Computed values

We ran RPBE on rescaled PBEsol geometries on the cadmium impurity atom on the (100) facet of Ni (Fm-3m, no. 225) (unreconstructed vicinal (9 -1 1) surface, steps along [011], terrace width 11.0 Å, one Cd per 7.3 Å of step length, Cd adatom attached to the step) and found that its μ(Cd) is 0.0 μB.